Computed values

YbSO4 (Cmcm) by HSE06 → calculated band gap 3.32 eV
Mn3SeS2 (Immm) by HSE06 → calculated band gap 2.65 eV